PBEsol + Landauer transport run on P in the core of the Σ13 (320)[001] STGB in FCC Cu, solute in place of Cu, solute density per area 4.34 nm⁻² (remark: the same calculation in r2SCAN missed its lab check on pure metals' clean boundaries; the solute changed the boundary's structure; may not be converged) finished: increase in resistance-area product over the clean boundary = 0.395 fΩ m², areal resistance = 0.511 fΩ m², average probability of electron reflection = 37.4 %, Landauer conductance per unit area = 0.7316 ×10¹⁵ S/m²
PBEsol + Landauer transport run on Ag impurity at the bcc W Σ5 (310)[001] symmetric tilt GB, solute in place of W, solute density per area 3.15 nm⁻² (remark: the same calculation in r2SCAN missed its lab check on pure metals' clean boundaries; may not be converged) finished: increase in resistance-area product over the clean boundary = 0.44 fΩ m², areal resistance = 1.47 fΩ m², average probability of electron reflection = 58.3 %, Landauer conductance per unit area = 0.3971 ×10¹⁵ S/m²
LAK + Landauer transport run on Ru in the core of the Σ5 (001) CSL twist boundary in bcc Mo, solute in place of Mo, solute density per area 1.01 nm⁻² (remark: the same calculation in r2SCAN missed its lab check on pure metals' clean boundaries; may not be converged) finished: increase in resistance-area product over the clean boundary = 0.040 fΩ m², areal resistance = 1.23 fΩ m², average probability of electron reflection = 59.5 %, Landauer conductance per unit area = 0.4845 ×10¹⁵ S/m²